Computed values

crystal  symmetry  case  functional  result  observed
MnAgO2  P63/mmc  -  DFT (r2SCAN)  density of states N(E) averaged over approximately EF ± 0.2 eV 0.410 states/eV per atom; electron spin polarization in an energy window around EF 100 %; maximum spin magnetic moment on a single atom 3.453 μB  -
GaInNSb  R3m  -  optB86b-vdW  density of states N(E) averaged over approximately EF ± 0.2 eV 0.250 states/eV per atom  -
ZnScInO4  R3m  fixed InGaZnO4 cell  DFT-LDA  calculated direct band gap 2.113 eV  -
SrTiO3  P63/mmc  -  PBE0  calculated bandgap energy 4.11 eV  SrTiO3 (perovskite): band gap = 3.2 eV (indirect, approximate)